Calculated properties

## Na₂AlFeO₄ (P2/m)
r2SCAN results
average distance from the Al site to its 6 nearest neighbors: 1.953 Å